Computed values

amorphous SiOCN with 11% H (modelled as Si40O40N18C10H14), reaction Si-C + CH3OH → Si-OCH3 + H-C of one molecule with one Si-C bond, at one 1.98 Å bond picked for a low transition state and for a low product, with the attacked Si bonded to 2 O, 1 N and 1 C, and the leaving C to 2 H and 2 Si at angles of 97°, 109° and 140° to the bond
functional: r2SCAN+rVV10
remark: this method missed its lab check on reaction energies; the glass is a bond-switching model
Gibbs free energy of reaction at 25 °C with each gas at 1 bar: -2.66 eV
Gibbs free energy of reaction at 400 °C with each gas at 1 bar: -2.05 eV
Gibbs free energy of reaction at 900 °C with each gas at 1 bar: -1.28 eV

amorphous GeSe, reaction Ge-Se + NH3 → Ge-NH2 + H-Se of one molecule with one Ge-Se bond, at one 2.4 Å bond picked as typical, with the attacked Ge bonded to 4 Se, and the leaving Se to 2 Ge at an angle of 98° to the bond
functional: r2SCAN+rVV10
remark: this method missed its lab check on reaction energies; a learned potential made the glass
Gibbs free energy of reaction at 25 °C with each gas at 1 bar: 1.66 eV
Gibbs free energy of reaction at 400 °C with each gas at 1 bar: 2.24 eV
Gibbs free energy of reaction at 900 °C with each gas at 1 bar: 2.94 eV